According to HISS, a Si dangling bond (three O back bonds) near the interface of SiO2 with the polar faces of 4H-SiC (4.6 Å into the amorphous SiO2 from interface 1, the Si face, (0001), of 4H-SiC against SiO2, total charge +1, reaction: Si-H + H on an anion → bare Si + H2) (remark: one path at one site in one model; the bonds that change differ from those named; the same calculation in HSE06 missed its lab check) has a ΔE‡ (forward) of 1.28 eV, a back-reaction barrier, Eb,rev of 0.81 eV and a ΔE_rxn of 0.47 eV. At the r2SCAN ΔSCF on HSE06 geometries level, an O atom (bonded to 2 Si at 1.61 to 1.64 Å with an angle of 140°; 3.5 Å from the defect's centre; 0.8 Å into the amorphous SiO2 from the Si/SiO2 interface at the channel's lower face) at a Si dangling bond (backed by three Si) (charge 0; spin moment 1 μB; 0.7 Å into the Si from the Si/SiO2 interface at the channel's lower face) in a stack of Si(001)/SiO2/HfO2 stack (remark: atoms' shifts narrowly missed their lab check; one small model of the interface; the mean of any spin-split line) shows a ΔEB(O 1s) relative to the same atom in the defect-free system of -0.05 eV. At the r2SCAN on r2SCAN+rVV10 geometries level, 2H-MoSe2 (P63/mmc) doped on the Mo site to Re/(Re + Mo) = 12.5% (2.0×10²¹ cm⁻³) (neutral dopants periodically arranged in the layered bulk, cell fixed to the undoped r2SCAN+rVV10 one, spin-orbit interaction omitted) (remark: not checked against measurements) shows an energy of the conduction valley at 0.25 of the way from K to H relative to the band edge (undoped host) of 0.179 eV, a depth of the valence valley at K below the valence band edge (undoped host) of 0.323 eV and a change on doping in the depth of the valence valley at K below the valence band edge of 0.006 eV. At the RPBE//rev-vdW-DF2 level, the reaction AlH3(N(CH3)3)* → AlH3* + N(CH3)3* on Al-terminated θ-CuAl2(001) precovered with 1.1 acac per nm² (1.83 nm² cell, acac: acetylacetonate) (remark: only an estimate, as no saddle converged) shows an ETS − EIS, with the adsorbed reactant as initial state of 0.68 eV and an ETS − E(gas-phase reactant) of -0.10 eV.